Simulation summary

SnGeBi₄Te₈ (C2/m), isolated sheet, 2L by DFT (LDA) -> conduction band minimum below the vacuum level 4.59 eV
Ge2SiC (Pmn21), neutral C vacancy, 32-atom cell by DFT (PBEsol) -> mean outward relaxation of the nearest neighbours around the defect -0.176 angstrom, greatest distance moved by any host atom 0.323 angstrom
Al₁₂Sb₃PAs₈ (Cm) by DFT (r2SCAN) -> directional harmonic mean hole mass ⟨1/mh*⟩⁻¹ 0.253 mₑ
RuNiGe₂ (100) (Pmn2₁), 6.3 Å thick by DFT (PBE) -> calculated VBM–CBM gap 0.00 eV